compound & space group & system & functional & result \\
\hline
LiAuC2 & P-6m2 & (11-20) surface, 5.6 Å film & HSE & mean distance to the nearest neighbour 1.664 Å; distance between the film's outermost nuclei 3.949 Å; shortest distance between two atoms 1.235 Å \\
Mo$_3$Ta$_2$(0001) slab & R-3m & 13.9 Å thick film & r²SCAN & mean distance to the nearest neighbour 2.677 Å; distance between the film's outermost nuclei 12.58 Å; shortest distance between two atoms 2.534 Å \\
MoO$_4$Zr(100) slab & Cmmm & 6.7 Å thick film & r²SCAN & mean distance to the nearest neighbour 1.955 Å; distance between the film's outermost nuclei 6.234 Å; shortest distance between two atoms 1.855 Å \\
Mg2Cd3Te5 & C2 & (100) surface, 20.4 Å film & r²SCAN & mean distance to the nearest neighbour 2.757 Å; distance between the film's outermost nuclei 20.17 Å; shortest distance between two atoms 2.609 Å \\
orthorhombic ClO$_4$Tl(001) slab & Pnma & 11.2 Å thick film & HSE & mean distance to the nearest neighbour 1.699 Å; distance between the film's outermost nuclei 10.39 Å; shortest distance between two atoms 1.424 Å \\
AgAu$_2$Zn & - & thin film exposing the (110) face, approximately 10 Å thick, with In on the outermost Ag sites & GGA-PBEsol & mean distance to the nearest neighbour 2.718 Å; height between the outermost atoms 8.869 Å; distance from a replaced site to the nearest atom of the rest of the film 2.926 Å \\
CuInSn & - & (101) film, about 11 Å thick ({111} on the underlying cubic axes), with Pd for the outermost In & GGA-PBEsol & mean distance to the nearest neighbour 2.648 Å; height between the outermost atoms 9.320 Å; distance from a replaced site to the nearest atom of the rest of the film 2.731 Å \\
La$_2$Y$_3$(0001) slab & R-3m & 14.5 Å thick film & r²SCAN & mean distance to the nearest neighbour 3.510 Å; distance between the film's outermost nuclei 11.54 Å; shortest distance between two atoms 3.469 Å \\